First-principles data

Compound	Symmetry	System	Method	Result
Si8Ti7V	Pmmm, #47	-	r2SCAN+SOC	density of states within about 0.4 eV of the Fermi level 0.569 states/eV per atom
O2U	Fm-3m, #225	neutral O monovacancy (VO), 24-atom supercell	SCAN+rVV10	net spin moment of the cell 16 μB; largest spin moment on one atom 2.119 μB
Br6GeTlY (11-20)	P312, #149	7.2 Å thick	PBEsol	ionization potential 6.60 eV
Al2CaZn2	I4/mmm, #139	neutral Ca monovacancy (VCa), 25-atom supercell	HSE06	density of states within about 0.4 eV of the Fermi level 0.326 states/eV per atom